Nb2O5 (I4/mmm) / PBEsol / theoretical Eg: 1.00 eV; vs measured: Nb2O5 (amorphous): band gap 3.4 eV
YPtCu4 (#216) / PBEsol / formation energy per atom: -0.42 eV/atom
Ca2CuB2O6 (#166), P = 12 GPa / PET-OMat-S (machine-learned potential) / mean atomic volume: 10.0 Å3/atom
wurtzite GaN (P63mc), +1.5% biaxial strain in the (11-20) plane / HSE06@PBE / theoretical direct band gap: 2.659 eV; vs measured: unstrained GaN (P63mc): band gap 3.39 eV (300 K)
HfVSe4, nanosheet / PBEsol / E_vac − EF: 5.35 eV
ZrTi3V2N6 (#25) / LDA / formation energy per atom: -2.10 eV/atom
HfWO5 (#6) / MACE-MPA-0 (machine-learned potential) (remark: without LO-TO splitting) / top zone-centre optical mode: 836 cm^-1
B2NAs (#35) / r2SCAN+D3(BJ) / theoretical Eg: 0.53 eV